When Fe$_{10}$SnPb (space group C2/m) is calculated with r2SCAN (remark: doubtful: it includes the strain energy of another functional's geometry), the Fe$_{5}$Sn–Fe$_{5}$Pb mixing energy (Cmmm endmembers as reference) is 2.419 meV/atom.